| Compound | System | Functional | Remark | net Bader charge on the reacting Sn atom at the saddle point [e] | net Bader charge on the reacting O atom at the saddle point [e] | net Bader charge on the reacting S atom at the saddle point [e] | net Bader charge on the reacting Cl atom at the saddle point [e] |
|---|---|---|---|---|---|---|---|
| bare rutile-phase SnO2(110) slab | ligand transfer O* + SOCl2 → O-SOCl* + Cl*, which hands Cl to a top Sn atom (originally bonded to 5 O), cell area 1.29 nm² | r2SCAN+rVV10 | sensitive to the slab's thickness | 2.53 | -1.20 | 1.82 | -0.43 |